{"formula": "K2HgSnSe4", "sg": "I-42m", "xc": "r2SCAN+rVV10", "K0 [GPa]": 26}
{"formula": "SnSiO3", "sg": "P2/c", "xc": "r2SCAN", "shortest Si–O distance [angstrom]": 1.59, "shortest Sn–O distance [angstrom]": 2.06}
{"formula": "Mg2CuAu3", "sg": "Cmmm", "xc": "r2SCAN", "real relative permittivity (n² − k²) at 633 nm": -20, "imaginary relative permittivity (2nk) at 633 nm": 14}
{"formula": "Rb2RuTa3O12", "sg": "R-3m", "xc": "r2SCAN", "absolute value of eQV_zz/h at the ruthenium nucleus [MHz]": 189, "maximum ruthenium nuclear quadrupole resonance (NQR) frequency [MHz]": 56.8, "Ta-site Vzz [×10²¹ V/m²]": 20.1, "Ta quadrupolar asymmetry parameter ηQ": 0.11, "absolute value of eQV_zz/h at the tantalum nucleus [MHz]": 1538, "maximum tantalum nuclear quadrupole resonance (NQR) frequency [MHz]": 329}
{"formula": "CrTi3S6", "sg": "P-31c", "xc": "r2SCAN", "absolute value of eQV_zz/h at the sulfur nucleus [MHz]": 4.86, "maximum sulfur nuclear quadrupole resonance (NQR) frequency [MHz]": 2.57}
{"formula": "Mg3Ru2", "sg": "P4132", "xc": "r2SCAN", "4d-projected electron count per Ru site in the occupied bands": 7.7, "mean energy of the filled ruthenium 4d states measured from the Fermi level [eV]": -2.77}
{"formula": "BaAu3Si", "sg": "R3m", "xc": "r2SCAN", "ωp [eV]": 4.73, "RMS Fermi velocity [×10⁵ m/s]": 8.47, "resistivity–mean free path product (ρλ) [×10⁻¹⁶ Ω m²]": 19.1, "lowest free-carrier plasma energy [eV]": 4.63, "maximum Drude plasma frequency [eV]": 4.92, "ρ0λ along the best axis [×10⁻¹⁶ Ω m²]": 17.7}
{"formula": "SrMg2MoN4", "sg": "Pmn21", "xc": "r2SCAN", "hole effective mass along a [m_0]": 1.4, "mh* (∥ c) [m_0]": 3.1, "hole effective mass along [010] [m_0]": 3.7}
{"formula": "SmYO2(O2)", "sg": "Cm", "xc": "r2SCAN shifted to the HSE06 gap", "n(589 nm) at 41° from c": 1.91, "refractive index at 589 nm for light polarized along b": 1.91, "refractive index at 589 nm in a direction 33° from the a axis": 2.05}
{"formula": "ZrNbMo2", "sg": "P4/mmm", "xc": "r2SCAN", "spectral width of the hyperbolic regime [eV]": 0.00, "average interband contribution to Im(ε) in the 800–2500 nm range": 40}
{"formula": "stannite Cu2CdGeTe4", "xc": "HSE06", "calculated direct band gap [eV]": 0.74, "calculated band gap with SOC [eV]": 0.46, "calculated lowest direct bandgap including spin-orbit interaction [eV]": 0.49}
{"formula": "Zn2Mn(PO4)2", "sg": "P21/c", "xc": "r2SCAN+U", "Pugh ratio (K/G)": 2.63, "P-wave velocity VP [km s⁻¹]": 5.59, "shear-wave speed cs [km s⁻¹]": 2.81, "Debye-averaged speed of sound [km s⁻¹]": 3.15, "Debye temperature TD [K]": 402, "minimum lattice thermal conductivity κ_min [W/mK]": 1.1}